Computed values

oxygen on a monolayer of Cu on Ru(0001) at +3% strain by HSE06 (VASP) -> differential adsorption energy of oxygen on going from 1/2 to 1 monolayer 0.99 eV
substitutional Se at the Ge site with 7 Ti and 2 Si neighbours (site 6) in the amorphous layer of the a-Ti$_{0.62}$(Si,Ge)0.38/Si$_{0.5}$Ge$_{0.5}$ contact (sample 4) by DFT (r2SCAN) -> volume increase due to the dopant -0.239 Å3, residual energy after dopant removal 1e-05 eV, unsigned residual change in volume following dopant removal 0.11 Å3
As for Si in the film (site 3, with 7 Ti and 1 Si as neighbours) at a contact of amorphous Ti0.50Si0.50 on Si, sample 7 by DFT (r2SCAN) -> volume increase due to the dopant 2.60 Å3, residual energy after dopant removal 0.0012 eV, unsigned residual change in volume following dopant removal 0.017 Å3
Mo Σ7(123) GB with O interstitials at sites 1 and 3 by r2SCAN (our DFT code, on a learned potential's structure) -> area-specific resistance (ASR) 1.535 fΩ m²
oxygen adlayer formed by exposing Ta(110) to 30 langmuirs of O$_{2}$ at 400 K by kinetic Monte Carlo on BEEF-vdW (VASP) -> atomic oxygen coverage Θ 0.98 ML
Ge hopping along Si⁴⁺-S(for O)-Si⁴⁺ in amorphous SiO2, model A (across 9: Si-O-Si 128°) at -3.9% strain with charge +1 by hybrid DFT (HSE06) -> reaction energy of the hop 0.330 eV
Σ19(331) grain boundary in Ir with substitutional Cl at the loose site by LDA (CP2K, on a learned potential's structure, grid ry: 600, mesh ang: 28, transmission mesh ang: 130) -> area-specific resistance (ASR) 0.781 fΩ m²
substitutional S on Si site 1 (2 Ti and 5 Si neighbors) in layer 1 of the a-Ti$_{0.62}$Si$_{0.38}$/Si interface (sample 2) by DFT (r2SCAN) -> volume increase due to the dopant -8.53 Å3, residual energy after dopant removal 0.00065 eV, unsigned residual change in volume following dopant removal 0.23 Å3
sample 15 of the a-Ti$_{0.50}$(Si,Ge)0.50/Si$_{0.5}$Ge$_{0.5}$ contact stack with As in place of Si in the amorphous layer (site 2, coordination shell of 1 Ti, 2 Ge and 2 Si) by DFT (r2SCAN) -> volume increase due to the dopant 2.92 Å3, residual energy after dopant removal 0.00053 eV, unsigned residual change in volume following dopant removal 0.53 Å3
C for Si in the film (site 1, with 1 Ti and 3 Si as neighbours) at a contact of amorphous Ti0.50Si0.50 on Si, sample 4 by DFT (r2SCAN) -> volume increase due to the dopant -13.4 Å3, residual energy after dopant removal -0.00023 eV, unsigned residual change in volume following dopant removal 0.17 Å3
oxygen adlayer formed by exposing Nb(110) to 300 langmuirs of O$_{2}$ at 250 K by the mean of r2SCAN and BEEF-vdW (remark: a bulk oxide is more stable) -> adsorption energy of the last-adsorbed oxygen atoms -3.55 eV, integral adsorption energy per O atom -4.30 eV
insertion channel of the BF + H$_{3}$Si-Cl reaction by CCSD(T) at the basis limit -> barrier to insertion 59.07 kJ/mol, E(products) − E(reactants) -172.53 kJ/mol
a (10-14) grain boundary in Ru with O in hole 1 and C for its roomy atom and S for its tight atom by LDA (SIESTA, on a learned potential's structure, basis: double-ζ polarised, mesh ang: 28, reach ang: 12, transmission mesh ang: 130) -> area-specific resistance (ASR) 0.897 fΩ m²
O* on the Rh(111)-supported Al monolayer with +0.7% applied strain by r2SCAN (VASP, four layers) -> O chemisorption energy at 1/4 ML -4.90 eV, out-of-plane O vibration frequency at 1/4 monolayer 494 1/cm
O adlayer formed by exposing a monolayer of Pt on Ir(111) to 100 langmuir of O$_{2}$ at 300 K by kinetic Monte Carlo on r2SCAN (VASP) -> atomic oxygen coverage Θ 0.00 ML
oxygen adsorbed on Re(0001) strained by -2% by HSE06 (VASP, free layers: 2, layers: 4) -> O chemisorption energy at 1/4 ML -3.44 eV, adsorption energy E$_{ads}$ of the O added between 1/4 and 1/2 ML -3.30 eV, work function change at 1/4 ML 0.24 eV
oxygen adlayer formed by exposing W(110) to 3 langmuirs of O$_{2}$ at 350 K by the mean of r2SCAN and BEEF-vdW -> adsorption energy of the last-adsorbed oxygen atoms -4.08 eV, integral adsorption energy per O atom -4.13 eV
Si⁰→Si²⁺→O migration step of As in the Si(001)/SiO$_{2}$ interface structure (entry 8 of model A, with Si–Si = 2.39 Å and ∠(Si–O–Si) = 136°) by HSE06 (CP2K, on relaxed structures, spin orbit: False) -> reaction energy of the hop 1.63 eV
P diffusion step along Si³⁺-O-Si⁴⁺ linkage no. 5 (θ(Si-O-Si) = 132°) at the model C (110) Si/SiO$_{2}$ interface by r2SCAN (VASP, relaxed, arrangements: 3) -> ΔE$_{f}$ referenced to the same atom in the Si crystal 2.46 eV
substitutional Ga on Si site 2 (1 Ti and 4 Si neighbors) in layer 2 of the a-Ti$_{0.50}$Si$_{0.50}$/Si interface (sample 7) by r2SCAN (VASP, relaxed, k points: 4) -> segregation energy with respect to a bulk site -0.76 eV, change in n-type Schottky barrier height 0.113 eV, volume increase due to the dopant -0.745 Å3
oxygen on Ir(111) at -1.4% strain by RPA (VASP, free layers: 3, layers: 6) -> O chemisorption energy at 1/4 ML -1.67 eV
insertion channel of the AlCl + H$_{3}$SiH$_{2}$Si-Br reaction by r2SCAN (PySCF) -> E(separated reactants) − E(complex) 11.41 kJ/mol
(20$\bar{2}$1) grain boundary in Ru with C at interstitial sites 1 and 2 by DFT (r2SCAN) -> excess volume V$_{ex}$ 0.453 Å, area-specific resistance (ASR) 0.939 fΩ m²
O-decorated Σ17(530) boundary in Cu (interstitial position 1) by r2SCAN (VASP, on a learned potential's structure, coarse mesh) -> segregation energy per defect -1.35 eV
second configuration of the Cu Σ5(310) GB by LDA (SIESTA, on a learned potential's structure, basis: double-ζ polarised, mesh ang: 28, reach ang: 10, transmission mesh ang: 130) -> area-specific resistance (ASR) 0.203 fΩ m²
Sb for Si in plane 2 (site 7, with 2 Ti and 4 Si as neighbours) at a contact of amorphous Ti0.50Si0.50 on Si, wide sample 1 by HSE06 + SOC -> segregation energy with respect to a bulk site -0.6 eV, change in n-type Schottky barrier height -0.081 eV
substitutional P at the Ge site with 3 Ti and 2 Si neighbours (site 5) in the amorphous layer of the a-Ti$_{0.33}$(Si,Ge)0.67/Si$_{0.5}$Ge$_{0.5}$ contact (sample 3) by DFT (r2SCAN) -> volume increase due to the dopant -2.53 Å3, residual energy after dopant removal 2e-05 eV, unsigned residual change in volume following dopant removal 0.094 Å3
Mo Σ3(112) grain boundary with a vacancy at the loose site (2-fold supercell) by r2SCAN (our DFT code, on a learned potential's structure) -> area-specific resistance (ASR) 0.899 fΩ m²
substitutional B on Si site 5 (3 Ti and 2 Si neighbours) in plane 1 of the a-Ti$_{0.50}$Si$_{0.50}$/Si contact (wide sample 4) by HSE06 + SOC -> segregation energy with respect to a bulk site 0.25 eV, change in n-type Schottky barrier height 0.045 eV
Si hopping along Si⁰-Si³⁺-O at a rough Si(001)/SiO2 interface (entry 25: Si-Si 2.37 Å, Si-O-Si 141°) by r2SCAN (CP2K, on a learned potential's structure) -> ΔE$_{f}$ referenced to the same atom in the Si crystal 3.29 eV
(10$\bar{1}$4)-plane grain boundary in elemental Ru by DFT (r2SCAN) -> grain boundary formation energy 1.827 J m⁻², excess volume V$_{ex}$ 0.202 Å, area-specific resistance (ASR) 0.594 fΩ m²
O on the Rh(111) surface under -2% strain following a 10 L O$_{2}$ exposure at 370 K by the mean of r2SCAN and BEEF-vdW -> adsorption energy of the last-adsorbed oxygen atoms -1.75 eV, integral adsorption energy per O atom -1.81 eV